DFT results

Calculations on GdCuO2 (R-3m) with r2SCAN yield an average volume per atom of 16.0 Å3/atom.